{"compound": "AgSiF6", "space_group": "P-1", "method": "DFT-PBEsol", "average DOS within approximately ±0.2 eV of the Fermi level [states/eV per atom]": 0.671}
{"compound": "Rh2NbW3", "space_group": "Fmm2", "method": "DFT (r2SCAN)", "average DOS within approximately ±0.2 eV of the Fermi level [states/eV per atom]": 0.939, "free-carrier plasma energy averaged over all directions [eV]": 3.763, "product of resistivity and electron mean free path, averaged over directions [10⁻¹⁶ Ω m²]": 11.59}
{"compound": "CoSi", "space_group": "Pnma", "system": "under biaxial strain of -1.2% in the (001) plane", "method": "SCAN", "average DOS within approximately ±0.2 eV of the Fermi level [states/eV per atom]": 0.439}
{"compound": "Au2NbTa", "space_group": "P4/mmm", "method": "DFT (LDA)", "remark": "doubtful", "average DOS within approximately ±0.2 eV of the Fermi level [states/eV per atom]": 0.784, "mean Fermi speed [10⁵ m/s]": 4.316}
{"compound": "NiZr2Y", "space_group": "P4mm", "method": "DFT (r2SCAN)", "average DOS within approximately ±0.2 eV of the Fermi level [states/eV per atom]": 0.815, "mean Fermi speed [10⁵ m/s]": 3.213, "free-carrier plasma energy averaged over all directions [eV]": 3.503, "ωp (basal plane) [eV]": 3.791, "unscreened plasma frequency along c [eV]": 2.842, "product of resistivity and electron mean free path, averaged over directions [10⁻¹⁶ Ω m²]": 15.91}
{"compound": "AlZnLu", "space_group": "Imma", "system": "using the LaZnAl cell parameters", "method": "hybrid DFT (HSE06)", "remark": "doubtful: the average over energy may be far from the value at the Fermi level itself, and can even change the other way", "average DOS within approximately ±0.2 eV of the Fermi level [states/eV per atom]": 0.556}
{"compound": "NiN", "space_group": "F-43m", "system": "using the MnN cell parameters", "method": "DFT (r2SCAN)", "average DOS within approximately ±0.2 eV of the Fermi level [states/eV per atom]": 0.837, "mean Fermi speed [10⁵ m/s]": 5.230, "maximum spin magnetic moment on a single atom [μ_B]": 0.004}
{"compound": "Cu4ZnZr", "space_group": "F-43m", "system": "using the ZrAuCu4 cell parameters", "method": "hybrid DFT (HSE06)", "average DOS within approximately ±0.2 eV of the Fermi level [states/eV per atom]": 0.188}